DFT results

compound, space group, theory, remark, result
CaCu₃Ge, "Cmcm, No. 63", r2SCAN, -, unscreened Drude plasma frequency ħω_p 4.18 eV; minimum Drude plasma frequency over polarization directions 3.93 eV; lowest plasmon energy 13.14 eV; localised surface plasmon Q factor (−ε1/ε2) for 633 nm light 0.75; absorptance averaged over the solar spectrum in the opaque limit 32 %; VLT (10 nm film) 33 %
Na₃Y₂NpS₆, "C2/m, No. 12", HSE06, -, calculated Eg^dir 2.15 eV
C12H8CoN4O2, P21/c, r²SCAN+rVV10, -, modulus of the oxygen nuclear quadrupole coupling e²Qq/h 6.88 MHz; highest zero-field quadrupole resonance frequency of the O nuclei 1.83 MHz
LuAuIn, "P6̄2m, No. 189", r2SCAN, "metallic, and in good metals electrons carry most of the heat", B/G ratio 2.18; longitudinal acoustic velocity 3.60 km/s; shear-wave speed cs 1.92 km/s; average sound velocity 2.14 km/s; Debye temperature (ΘD) 229 K; minimal lattice thermal conductivity (k_min) 0.53 W m-1 K-1